Calculated properties

With hybrid DFT (HSE06), we obtain for interstitial Sn in monoclinic HfO2 (space group P21/c) (in the lowest form on its migration path) (remark: not checked against measurements) a lowest principal value of the elastic dipole (positive if it expands the crystal) (charge 0) of 12.0 eV, a middle principal value of the elastic dipole (positive if it expands the crystal) (charge 0) of 28.3 eV and a highest principal value of the elastic dipole (positive if it expands the crystal) (charge 0) of 33.5 eV.
With DFT (r2SCAN), we obtain for the fluorine interstitial (F$_{\mathrm{i}}$) in 4H-SiC (space group P6$_3$mc) (in its lowest form at each charge) (remark: not checked against measurements) a lowest principal value of the elastic dipole (positive if it expands the crystal) (charge +1, Fermi level at the valence band top) of 6.9 eV, a middle principal value of the elastic dipole (positive if it expands the crystal) (charge +1, Fermi level at the valence band top) of 7.5 eV and a highest principal value of the elastic dipole (positive if it expands the crystal) (charge +1, Fermi level at the valence band top) of 29.0 eV.
Calculations on the fluorine interstitial (F$_{\mathrm{i}}$) in wurtzite GaN (space group P6$_3$mc) (in its lowest form at each charge) with DD-r2SCAN (remark: not checked against measurements) yield a lowest principal value of the elastic dipole (positive if it expands the crystal) (charge +1, Fermi level at the valence band top) of 9.3 eV, a middle principal value of the elastic dipole (positive if it expands the crystal) (charge +1, Fermi level at the valence band top) of 11.4 eV and a highest principal value of the elastic dipole (positive if it expands the crystal) (charge +1, Fermi level at the valence band top) of 23.0 eV.
Calculations on aluminum-site calcium (Ca$_{\mathrm{Al}}$) in wurtzite AlN (in its lowest form at each charge) with DFT (r2SCAN) (remark: not checked against measurements) yield a lowest principal value of the elastic dipole (positive if it expands the crystal) (charge 0) of 13.1 eV, a middle principal value of the elastic dipole (positive if it expands the crystal) (charge 0) of 17.2 eV and a highest principal value of the elastic dipole (positive if it expands the crystal) (charge 0) of 17.6 eV.
With DD-r2SCAN, we obtain for a substitutional rhodium dopant (Rh$_{\mathrm{Si}}$) in diamond cubic Si (space group Fd$\bar{3}$m) (in its lowest form at each charge) a lowest principal value of the elastic dipole (positive if it expands the crystal) (charge 0) of -5.5 eV, a middle principal value of the elastic dipole (positive if it expands the crystal) (charge 0) of -4.7 eV and a highest principal value of the elastic dipole (positive if it expands the crystal) (charge 0) of 3.3 eV.
With hybrid DFT (HSE06), we obtain for gallium-site mercury (Hg$_{\mathrm{Ga}}$) in InGaZnO$_4$ (space group P2/m) (with its cations ordered, in its lowest form at each charge) (remark: not checked against measurements) a lowest principal value of the elastic dipole (positive if it expands the crystal) (charge +1, Fermi level at the valence band top) of 11.4 eV, a middle principal value of the elastic dipole (positive if it expands the crystal) (charge +1, Fermi level at the valence band top) of 12.4 eV and a highest principal value of the elastic dipole (positive if it expands the crystal) (charge +1, Fermi level at the valence band top) of 13.7 eV.
With hybrid DFT (HSE06), we obtain for zirconium-site cobalt (Co$_{\mathrm{Zr}}$) in monoclinic ZrO$_2$ (space group P2$_1$/c) (in its lowest form at each charge) (remark: the supercell may bias an open shell's anisotropy; not checked against measurements) a lowest principal value of the elastic dipole (positive if it expands the crystal) (charge -1, Fermi level at the valence band top) of -7.3 eV, a middle principal value of the elastic dipole (positive if it expands the crystal) (charge -1, Fermi level at the valence band top) of -3.9 eV and a highest principal value of the elastic dipole (positive if it expands the crystal) (charge -1, Fermi level at the valence band top) of -1.0 eV.
With hybrid DFT (HSE06), we obtain for aluminum-site tungsten (W$_{\mathrm{Al}}$) in α-Al$_2$O$_3$ (space group R$\bar{3}$c) (in its lowest form at each charge) (remark: the supercell may bias an open shell's anisotropy; not checked against measurements) a lowest principal value of the elastic dipole (positive if it expands the crystal) (charge 0) of 13.9 eV, a middle principal value of the elastic dipole (positive if it expands the crystal) (charge 0) of 16.4 eV and a highest principal value of the elastic dipole (positive if it expands the crystal) (charge 0) of 16.4 eV.